First-principles data

Within rigid-ion Morse (force field), tetragonal TiCaO₃ (I4/mcm) (uniaxially strained by +1.5% along [110], zero transverse strain) (remark: without LO-TO splitting) is found to have a top zone-centre optical mode of 883 cm^-1. Within AM05, MgCs₂H₄ (I4/mmm) is found to have an arithmetic mean of the Voigt and Reuss shear moduli of 12.67 GPa, a Young's modulus (Voigt–Reuss–Hill average) of 29.65 GPa, an elastic stiffness c11 of 38.54 GPa, an elastic stiffness c12 of 9.89 GPa and an elastic stiffness c13 of 5.34 GPa. rhombohedral perovskite NbKO₃ was studied in DFT-PBEsol, where its conduction-band effective mass equals 0.67 m_0. Within r²SCAN+D3(BJ), MgSbSe2I (C2/m) (remark: doubtful: it includes the strain energy of another functional's geometry) is found to have a formation energy per atom of -0.9 eV per atom. Within DFT-PBEsol, Al₈CoTa₂Ti (Pmm2) is found to have a cell volume per atom of 15 Å^3/atom. Within DFT (r2SCAN), NbMn₂NiO₆ (P1) (remark: doubtful) is found to have a conduction-band effective mass of 2.76 m_0. LuNa₃Cl₆ (R3) was studied in PBEsol+SOC, where its theoretical smallest direct gap equals 5.329 eV. Within DFT-PBEsol, Pt₂Ag₆Mn (Immm) (antiferromagnetic order between adjacent (110) planes) is found to have a DOS within ~0.4 eV of E_F of 0.334 states/eV per atom, a maximum local spin moment of 4.000 Bohr magnetons and an energy relative to the FM-initialized state of 64.65 meV per Mn atom. Within EAM (force field), NiPt₂Fe (P2/m) (remark: without LO-TO splitting) is found to have a top zone-centre optical mode of 248 cm^-1. Ce2Pt4ZnSn3 (P-4m2) was studied in DFT-PBEsol, where its lattice parameter a equals 4.413 Å, its unit-cell parameter c equals 10.74 Å, its theoretical density equals 11.77 g/cm3 and its mean nearest-neighbor separation equals 2.740 Å. W₃Ti₂Ta₃ (Immm) (uniaxially strained by +1.6% along [001], zero transverse strain) was studied in DFT (r2SCAN), where its mean nearest-neighbor separation equals 2.744 Å, its smallest first-neighbour distance of tungsten equals 2.703 Å and its longest W–X distance (X = first-shell neighbor) equals 2.836 Å. Fe₃Re₁₃ (Amm2) was studied in DFT-PBEsol (remark: doubtful), where its DOS within ~0.4 eV of E_F equals 0.950 states/eV per atom and its maximum local spin moment equals 1.099 Bohr magnetons.